Computed values

| Formula | Space group | Case | Theory | Remark | Result |
|---|---|---|---|---|---|
| SnC2O6 | C222, no. 21 | - | SCAN | - | hole mass (harmonic mean over directions) 2.464 m_e |
| ordered TiPtGe0.5Si0.5 | R3m, no. 160 | +1% biaxial strain in the (11-20) plane | GLLB-SC | - | hole mass (harmonic mean over directions) 0.661 m_e |
| AlSc5N6 | P31m, no. 157 | - | AM05 | - | hole mass (harmonic mean over directions) 0.373 m_e |
| ordered YIn0.5Ga0.5O3 | P-6m2, no. 187 | +2% uniaxial strain along [1-100], other dimensions held | GGA-PBEsol | - | hole mass (harmonic mean over directions) 1.149 m_e; energy relative to the unstrained cell 3.543 meV/atom; uniaxial stress, positive in tension 4.588 GPa |
| In2BN3 | P3m1, no. 156 | - | r²SCAN | - | hole mass (harmonic mean over directions) 0.264 m_e |
| defect chalcopyrite ZnGa2Se4 | I-4 | - | PBE+D3(BJ) | - | hole mass (harmonic mean over directions) 0.282 m_e |
| metatelluric acid (H2TeO4) | P212121, no. 19 | on the lattice of H2SeO4 | r2SCAN+D3(BJ) | doubtful | hole mass (harmonic mean over directions) 6.062 m_e |
| VTa3O10 | Pm, no. 6 | +3.6% biaxial strain in the (001) plane, other dimensions held | LDA | doubtful | hole mass (harmonic mean over directions) 3.040 m_e; energy relative to the unstrained cell 42.02 meV/atom |